First-principles data

compound & system & theory & remark & saddle-point energy with respect to the gaseous reactant [eV] & change in apparent activation energy relative to the clean surface, both measured from the gas phase [eV] \\
\hline
reaction Mo((CH3)3CN)2(N(CH3)2)2* → Mo(CH3C(CH2)(CH3)N)((CH3)3CN)(N(CH3)2)2* + H* on Mo(110) precovered with 9.1 O per nm² & 1.75 nm² cell & r2SCAN+rVV10//rev-vdW-DF2 & the same calculation in rev-vdW-DF2 missed its lab check on clean surfaces' barriers & -2.18 & 2.30 \\